complex of one oxygen vacancy and 2 hydrogen atoms near the interface of SiO2 on the polar surfaces of GaN, a-SiO2/GaN(0001) Ga-face, interface 1, 0.7 Å into the a-SiO2 / TASK (remark: one site in one model; a metastable level in HSE06; the passivant doesn't stay bonded at the defect; the same calculation in HSE06 missed its lab check) / transition level above valence band of GaN (+4/+3): 1.32 eV